Calculated properties

Within harmonic transition-state theory on RPBE//rev-vdW-DF2, the reaction Sc(acac)3* → Sc(acac)2* + acac* on Al/Sc-terminated Al3Sc(111) precovered with 4.9 CH3 per nm² (2.03 nm² cell, acac: acetylacetonate) (remark: DFT didn't follow the whole path; may be too fast, as any rise to the separated fragments isn't counted; the reactant is unbound in this method, so this means little) is found to have a log10(k_1/s⁻¹), forward step, T = 200 °C of 3.8, a log10(k_1/s⁻¹), forward step, T = 300 °C of 5.5 and a log10(k_1/s⁻¹), forward step, T = 400 °C of 6.6.

the surface reaction SiBr₄(a) → SiBr₃(a) + Br(a) on the Si termination of Mo₃Si(110) in the presence of 11.8 preadsorbed Si atoms per nm² (periodic surface cell of 1.35 square nanometres) was studied in harmonic transition-state theory on r2SCAN+rVV10//rev-vdW-DF2 (remark: the same calculation in rev-vdW-DF2 missed its lab check on clean surfaces' barriers; the saddle is mainly another motion than the bond's breaking), where its log10(k_1/s⁻¹), forward step, T = 200 °C equals 7.6, its log10(k_1/s⁻¹), forward step, T = 300 °C equals 8.4, its log10(k_1/s⁻¹), forward step, T = 400 °C equals 9.1 and its log10 of the reactive uptake coefficient per gas-surface collision at T = 300 °C equals -3.5.